Crystal  Symmetry  System  Functional  Remark  Result  experiment
RhRbTe2  R-3m, No. 166  -  LDA  doubtful: it includes the strain energy of another functional's geometry  formation energy -0.61 eV/atom  -
ordered Ba0.5Sr0.5CuSF  P4mm, No. 99  -  r2SCAN  -  lattice constant a 4.012 Å; lattice constant c 8.878 Å; density 5.277 g/cm³; mean distance to the nearest neighbour 2.453 Å; shortest distance from Ba to its first shell of neighbours 2.614 Å; longest distance from Ba to its first shell of neighbours 2.614 Å  -
Cu2CdHfSe2Te2  Fmm2  -  HISS  -  calculated band gap 1.91 eV  -
Ca2LiAsO  P4/mmm, No. 123  on the lattice of LiCa2PO  r2SCAN+D3(BJ)  -  calculated smallest direct gap 0.533 eV  -
Ag2CdSiSTe3  Cm  -  PBEsol  doubtful  hole mass (harmonic mean over directions) 0.487 m_e  -
Al6GaAs5P2  R3m, No. 160  -  SCAN+rVV10  -  hole mass (harmonic mean over directions) 0.264 m_e  -
CuAgCa2P2  P-6m2, No. 187  -  r2SCAN  without LO-TO splitting  highest zone-center phonon 313 cm-1  -
CuRh2MgB  P4/mmm, No. 123  -  HSE06  without LO-TO splitting  highest zone-center phonon 644 cm-1  -
AlAu5Hf  P4/mmm, No. 123  -  PBEsol  -  density of states within about 0.2 eV of the Fermi level 0.483 states/eV per atom; shear modulus (Hill average) 28.88 GPa; Young's modulus (Hill average) 81.36 GPa; elastic constant C11 177.3 GPa; elastic constant C12 130.3 GPa; elastic constant C13 133.2 GPa  -
SnMgPb2Te4  R3m, No. 160  -  PBEsol  -  formation energy -0.45 eV/atom  -
La2RhZnC  P4/mmm  -  HSE12+SOC  -  calculated band gap 0.00 eV  -
MoMgN2  P6_3/mmc, No. 194  +2.25% shear strain between [0001] and [11-20]  PBEsol  -  lowest optical phonon at the zone centre (negative if imaginary) 121.5 cm⁻¹; mean electronic relative permittivity 11.46; long-wavelength refractive index (mean over directions) 3.386  -
InCd2PN4  Pmn2_1, No. 31  -  r2SCAN  -  volume 13.4 Å³/atom  -
GaLaSe2  P2_1, No. 4  -  optB88-vdW  -  volume 26.0 Å³/atom  -
TiMg6O8  Fm-3m, No. 225  -  SevenNet-0 (machine-learned potential)  -  lowest optical phonon at the zone centre (negative if imaginary) 159.3 cm⁻¹  -
ordered LiBa0.5Ca0.5Sb  P-3m1, No. 164  -  HSE06  -  formation energy -1.09 eV/atom  -
AlMgPSe  R3m, No. 160  -  PBEsol  -  bulk modulus 65 GPa  -
Au2Pt3  P-3m1, No. 164  -  PBEsol  -  resistivity times mean free path, ρλ (in the basal plane) 5.665 10⁻¹⁶ Ω m²; resistivity times mean free path, ρλ (along c) 8.046 10⁻¹⁶ Ω m²; Poisson's ratio (Hill average) 0.401; longitudinal speed of sound in a polycrystal 3.852 km/s; transverse speed of sound in a polycrystal 1.569 km/s; elastic Debye temperature 210.8 K  -
VTa4NbC6  P3m1  -  r2SCAN  -  density of states within about 0.4 eV of the Fermi level 0.352 states/eV per atom  -
Sr2SeH2  I4/mmm, No. 139  -  r2SCAN  doubtful  hole mass (harmonic mean over directions) 0.934 m_e  -
ZB InP  -  -  BEEF-vdW  -  calculated band gap 0.44 eV  band gap 1.34 eV (298 K)
Ni2PtRhGe2  P4mm, No. 99  -  LDA  doubtful: it includes the strain energy of another functional's geometry  formation energy -0.45 eV/atom  -
ZnAu2AlBa  I-4m2, No. 119  -  MACE-MPA-0 (machine-learned potential)  -  bulk modulus 49 GPa  -
SnAg4Co  C2/m, No. 12  -  r2SCAN  -  density 9.684 g/cm³; mean distance to the nearest neighbour 2.803 Å; lattice constant a 9.160 Å; lattice constant b 4.211 Å; lattice constant c 5.730 Å; β of the conventional cell 109.1 °  -